r²SCAN gives Te in place of Si at the interface of MoSi2(110) on Si(001) (0.56×10¹⁴ per cm²) (remark: an idealized interface; this method failed its lab check) a Schottky barrier height change for electrons relative to the clean interface of -0.15 eV. r²SCAN gives TiN(111) contact to 4H-SiC(0001) with interstitial H at the interface (3.05×10¹⁴/cm²) (remark: an idealized interface; this method failed its lab check on Si and Ge) a Schottky barrier height change for electrons relative to the clean interface of -0.36 eV. HSE06 predicts that S in place of Si at the interface of CoSi2(110) on Si(110) (1.59×10¹⁴ per cm²) (remark: an idealized interface; the same calculation in r2SCAN failed its lab check) has a Schottky barrier height change for electrons relative to the clean interface of -0.09 eV. r²SCAN predicts that Ni replacing Ti at the interface between C49-TiSi2(021) and Si(110) (1.19×10¹⁴/cm²) (remark: another sort of site lies lower; a nearly equal site gives another shift; an idealized interface; this method failed its lab check) has a Schottky barrier height change for electrons relative to the clean interface of 0.18 eV. HSE06 predicts that Sb in place of Si at the interface of HfSi2(010) on Si(001) (1.69×10¹⁴ per cm²) (remark: an idealized interface; the same calculation in r2SCAN failed its lab check) has a Schottky barrier height change for electrons relative to the clean interface of -0.05 eV. HSE06 predicts that substitutional As on the Si site at the TaSi2(10-10)/Si(001) interface (1.12×10¹⁴/cm²) (remark: an idealized interface; the same calculation in r2SCAN failed its lab check) has a Schottky barrier height change for electrons relative to the clean interface of 0.00 eV. HSE06 predicts that Ga in place of Si at the interface of NiSi(212) on Si(001) (1.69×10¹⁴ per cm²) (remark: this method puts another site lower; an idealized interface; the same calculation in r2SCAN failed its lab check) has a Schottky barrier height change for electrons relative to the clean interface of 0.01 eV. r²SCAN gives boron replacing silicon at the sevenfold interface between CoSi2(001) and Si(001) (0.84×10¹⁴/cm²) (remark: another sort of site lies lower; an idealized interface; this method failed its lab check) a Schottky barrier height change for electrons relative to the clean interface of 0.12 eV. HSE06 gives substitutional As on the Si site at the WSi2(110)/Si(001) interface (1.12×10¹⁴/cm²) (remark: a nearly equal site gives another shift; an idealized interface; the same calculation in r2SCAN failed its lab check) a Schottky barrier height change for electrons relative to the clean interface of -0.29 eV. HSE06 predicts that Cl_i at the NiGe(010)/Ge(001) interface (1.55×10¹⁴/cm²) (remark: another sort of site lies lower; a nearly equal site gives another shift; a coarse k-mesh; a lone dopant may differ; an idealized interface; the same calculation in r2SCAN failed its lab check) has a Schottky barrier height change for electrons relative to the clean interface of 0.02 eV. r²SCAN predicts that gallium replacing germanium or silicon at the interface of CoSi2(001) on Si0.5Ge0.5(001) (1.62×10¹⁴/cm²) (remark: another sort of site lies lower; an idealized interface; this method failed its lab check) has a Schottky barrier height change for electrons relative to the clean interface of 0.11 eV. r²SCAN predicts that TiN(111)/4H-SiC(0001) contact with interfacial As_Si substitution (0.76×10¹⁴/cm²) (remark: carriers limit the shift; an idealized interface; this method failed its lab check on Si and Ge) has a Schottky barrier height change for electrons relative to the clean interface of -0.35 eV. HSE06 predicts that substitutional N on the Si site at the Ti5Si3(0001)/Si(111) interface (1.95×10¹⁴/cm²) (remark: another sort of site lies lower; a lone dopant may differ; an idealized interface; the same calculation in r2SCAN failed its lab check) has a Schottky barrier height change for electrons relative to the clean interface of -0.11 eV. r²SCAN predicts that W in place of Ti at the interface of C49-TiSi2(010) on Si(001) (1.69×10¹⁴ per cm²) (remark: an idealized interface; this method failed its lab check) has a Schottky barrier height change for electrons relative to the clean interface of -0.01 eV. r²SCAN gives Te_Ge at the NiGe(001)/Ge(001) interface (1.03×10¹⁴/cm²) (remark: the Fermi level reaches a band edge; an idealized interface; this method failed its lab check) a Schottky barrier height change for electrons relative to the clean interface of 0.00 eV. r²SCAN gives Cl as an interstitial at the interface of TiSi(001) on Si(111) (1.95×10¹⁴ per cm²) (remark: another sort of site lies lower; a lone dopant may differ; an idealized interface; this method failed its lab check) a Schottky barrier height change for electrons relative to the clean interface of -0.16 eV. r²SCAN predicts that hydrogen interstitial at the Ti5Si3(0001)/Si0.5Ge0.5(111) interface (1.88×10¹⁴/cm²) (remark: an idealized interface; this method failed its lab check) has a Schottky barrier height change for electrons relative to the clean interface of -0.03 eV. r²SCAN predicts that Si substituting for Ga at the TiN(111)/GaN(10-10) interface (3.03×10¹⁴/cm²) (remark: another sort of site lies lower; a lone dopant may differ; an idealized interface; this method failed its lab check on Si and Ge) has a Schottky barrier height change for electrons relative to the clean interface of -0.26 eV. r²SCAN predicts that substitutional Ga on the Si site at the WSi2(110)/Si(111) interface (1.95×10¹⁴/cm²) (remark: a nearly equal site gives another shift; an idealized interface; this method failed its lab check) has a Schottky barrier height change for electrons relative to the clean interface of 0.26 eV. r²SCAN gives antimony replacing silicon at the interface between CoSi2(001) and Si(001), with half a layer of cobalt (1.69×10¹⁴/cm²) (remark: an idealized interface; this method failed its lab check) a Schottky barrier height change for electrons relative to the clean interface of -0.01 eV. r²SCAN predicts that NiSi0.5Ge0.5(010)//Si0.5Ge0.5(001) interface, In on Ge/Si site (1.62×10¹⁴/cm²) (remark: the Fermi level reaches a band edge; an idealized interface; this method failed its lab check) has a Schottky barrier height change for electrons relative to the clean interface of 0.03 eV. r²SCAN gives tellurium replacing silicon at the sevenfold interface between CoSi2(001) and Si(001) (0.84×10¹⁴/cm²) (remark: an idealized interface; this method failed its lab check) a Schottky barrier height change for electrons relative to the clean interface of -0.06 eV. r²SCAN predicts that germanium replacing silicon at the sevenfold interface between CoSi2(001) and Si(001) (1.69×10¹⁴/cm²) (remark: an idealized interface; this method failed its lab check) has a Schottky barrier height change for electrons relative to the clean interface of -0.01 eV. HSE06 gives bismuth replacing silicon at the interface of C54 TiSi2(010) on Si(001) (1.35×10¹⁴/cm²) (remark: an idealized interface; the same calculation in r2SCAN failed its lab check) a Schottky barrier height change for electrons relative to the clean interface of -0.10 eV. r²SCAN gives C54-TiSi2(010)/Si(001) interface with Pt substituted for Ti (0.67×10¹⁴/cm²) (remark: another sort of site lies lower; an idealized interface; this method failed its lab check) a Schottky barrier height change for electrons relative to the clean interface of 0.02 eV. r²SCAN predicts that substitutional Ge on the Si site at the ZrSi(001)/Si(111) interface (0.49×10¹⁴/cm²) (remark: an idealized interface; this method failed its lab check) has a Schottky barrier height change for electrons relative to the clean interface of 0.00 eV. r²SCAN gives In impurity on a mixed (Ge,Si) site at the interface between C49-TiSi2(010) and Si0.5Ge0.5(001) (1.62×10¹⁴/cm²) (remark: a nearly equal site gives another shift; the Fermi level reaches a band edge; an idealized interface; this method failed its lab check) a Schottky barrier height change for electrons relative to the clean interface of 0.19 eV. r²SCAN predicts that C in place of Si at the interface of ZrSi2(010) on Si(001) (0.42×10¹⁴ per cm²) (remark: another sort of site lies lower; an idealized interface; this method failed its lab check) has a Schottky barrier height change for electrons relative to the clean interface of 0.03 eV. r²SCAN gives interfacial In_Si in the C49-TiSi2(021)/Si(110) contact (0.6×10¹⁴/cm²) (remark: an idealized interface; this method failed its lab check) a Schottky barrier height change for electrons relative to the clean interface of -0.04 eV. r²SCAN predicts that In_Si at the Al(001)/Si(001) interface (0.42×10¹⁴/cm²) (remark: another sort of site lies lower; an idealized interface; this method failed its lab check) has a Schottky barrier height change for electrons relative to the clean interface of 0.00 eV. HSE06 gives aluminum replacing silicon at the interface of C54 TiSi2(111) on Si(001) (1.12×10¹⁴/cm²) (remark: an idealized interface; the same calculation in r2SCAN failed its lab check) a Schottky barrier height change for electrons relative to the clean interface of 0.03 eV. HSE06 predicts that La replacing Ti at the interface between C49-TiSi2(021) and Si(110) (1.19×10¹⁴/cm²) (remark: an idealized interface; the same calculation in r2SCAN failed its lab check) has a Schottky barrier height change for electrons relative to the clean interface of -0.04 eV.